Calculated properties

Compound, Theory, Remark, Base-10 logarithm of the forward reaction rate constant in s⁻¹ at 200 °C, Base-10 logarithm of the forward reaction rate constant in s⁻¹ at 300 °C, Base-10 logarithm of the forward reaction rate constant in s⁻¹ at 400 °C, log10 of the reverse reaction rate per site in s⁻¹ at unit coverages and 300 °C
reaction AlCpCl* → AlCl* + (Cp)* on Al/Sc-terminated Al3Sc(111), harmonic transition-state theory on r2SCAN+rVV10//rev-vdW-DF2, the same calculation in rev-vdW-DF2 missed its lab check on barriers, 8.7, 9.3, 9.7, 3.5